r2SCAN meta-GGA predicts that the La_Hf substitutional defect in the TiN(001)/m-HfO2(010)/TiN(001) heterostructure with 7.5 O/nm² in excess (7-fold O-coordinated site in m-HfO2, 3.0 Å from the electrode's outermost plane at interface 1, 9.4×10¹³ cm⁻²) (remark: one site in one model; includes another atom's leaving its site) has a defect-to-electrode electron transfer (Bader charge analysis) of -0.65, a closest-neighbor bond length of the La atom, to O of 2.29 Å and a net Bader charge of the La atom of 2.16 e.